First-principles data

According to PET-MAD-S 1.6 (machine-learned potential), TiPdSi2 (titanium palladium silicide) (space group Pmc21) has an E_form of -0.5 eV atom⁻¹.
At the DFT-r2SCAN level, Ba2TiZrO6 (space group P4/mmm) (on the lattice of Ba2HfZrO6) shows a K_0 of 127 GPa.
At the DFT-r2SCAN level, Mg2LaTe3F (space group P-6m2) (remark: doubtful: it includes the strain energy of another functional's geometry) shows an E_form of -1.9 eV atom⁻¹.
At the PET-OMAD-S (machine-learned potential) level, HgInGaTe4 (mercury indium gallium telluride) (space group I-4) (+2.25% (001) biaxial strain, out-of-plane dimension fixed) shows a min. optical phonon freq. at Γ (imag. as negative) of 38.89 cm^-1.